{"compound": "orthorhombic MnFe2Pd4Pt5", "space_group": "Pmm2", "system": "[010] axis strained uniaxially by -1%", "method": "DFT-PBE", "magnetic moment per atom [μB/atom]": 1.10}
{"compound": "orthorhombic FeCoAl2", "space_group": "Pmc21", "method": "DFT-PBE", "magnetic moment per atom [μB/atom]": 0.58}